Calculated properties

At the HISS level, Mg3Zr2 [R-3m] (+3% biaxial strain in the (0001) plane) shows a volume of 24.9 Å³ per atom. At the WC level, LiTaSe2 [P-6m2] shows a volume of 18.3 Å³ per atom.